DFT results

Calculations on NaGdCl4 [P-1] with r2SCAN+U, at the ground state's structure yield an estimated energy of the trivalent cerium 5d state below the bottom of the conduction band of 0.66 eV.

With PBEsol, at the ground state's structure, we obtain for CaGd4O7 [P-1] an estimated energy of the trivalent cerium 5d state below the bottom of the conduction band of 0.39 eV.

With r2SCAN+U, at the ground state's structure, we obtain for K2NiF4-type Ca2SiO4 [I4/mmm] an estimated energy of the trivalent cerium 5d state below the bottom of the conduction band of 0.54 eV.

Calculations on LaAl3O6 [C2/c] with r2SCAN+U, at the ground state's structure yield an estimated energy of the trivalent cerium 5d state below the bottom of the conduction band of -0.05 eV.

Calculations on FK5La4O16Si4 [I-4] with PBEsol, at the ground state's structure yield an estimated energy of the trivalent cerium 5d state below the bottom of the conduction band of 0.67 eV.

With r2SCAN+U, at the ground state's structure, we obtain for barium fluorosilicate (BaSiF6) [F-43m] an estimated energy of the trivalent cerium 5d state below the bottom of the conduction band of 2.21 eV.

Calculations on B3Ba3BrO9Pb2 [C222_1] with r2SCAN+U, at the ground state's structure yield an estimated energy of the trivalent cerium 5d state below the bottom of the conduction band of 0.22 eV.

With PBEsol, at the ground state's structure, we obtain for BaLaGaO4 [P212121] an estimated energy of the trivalent cerium 5d state below the bottom of the conduction band of 0.15 eV.

With r2SCAN+U, at the ground state's structure, we obtain for Br4GdI2Na3 [C2] an estimated energy of the trivalent cerium 5d state below the bottom of the conduction band of 0.72 eV.

With r2SCAN+U, at the ground state's structure, we obtain for ClSSr [Cmce] an estimated energy of the trivalent cerium 5d state below the bottom of the conduction band of 0.45 eV.

Calculations on O6SnSr4 [R-3c] with r2SCAN+U, at the ground state's structure yield an estimated energy of the trivalent cerium 5d state below the bottom of the conduction band of 0.21 eV.

With r2SCAN+U, at the ground state's structure, we obtain for potassium yttrium pyrophosphate (KYP2O7) [Cmcm] an estimated energy of the trivalent cerium 5d state below the bottom of the conduction band of 0.92 eV.

Calculations on NaSe2Y [Pmmn] with PBEsol, at the ground state's structure yield an estimated energy of the trivalent cerium 5d state below the bottom of the conduction band of 0.28 eV.

With PBEsol, at the ground state's structure, we obtain for alpha-gadolinium metaborate an estimated energy of the trivalent cerium 5d state below the bottom of the conduction band of 0.65 eV.

Calculations on La2O7Sc2Sr [I4/mmm] with r2SCAN+U, at the ground state's structure yield an estimated energy of the trivalent cerium 5d state below the bottom of the conduction band of -0.36 eV.

Calculations on La9Al5S21 [P63] with r2SCAN+U, at the ground state's structure yield an estimated energy of the trivalent cerium 5d state below the bottom of the conduction band of 0.19 eV.

With PBEsol, at the ground state's structure, we obtain for LiO4SiY [P2_1/c] an estimated energy of the trivalent cerium 5d state below the bottom of the conduction band of 0.48 eV.

With PBEsol, at the ground state's structure, we obtain for olivine-type GdGeNaO4 an estimated energy of the trivalent cerium 5d state below the bottom of the conduction band of -0.24 eV.

With r2SCAN+U, at the ground state's structure, we obtain for Al2B2BaO7 [R32] an estimated energy of the trivalent cerium 5d state below the bottom of the conduction band of 1.42 eV.

With r2SCAN+U, at the ground state's structure, we obtain for YAM (yttrium aluminum monoclinic) an estimated energy of the trivalent cerium 5d state below the bottom of the conduction band of 0.34 eV.